crystal & space group & case & functional & density of states within about 0.4 eV of the Fermi level [states/eV per atom] \\
\hline
MoW4Ta & P21/m & neutral tungsten-on-tantalum antisite defect (WTa), supercell size: 24 atoms & r2SCAN+SOC & 0.373 \\
MgIn5Se8 & I-4m2 & neutral In vacancy (4-fold site), 28-atom cell & OFR2 & 0.563 \\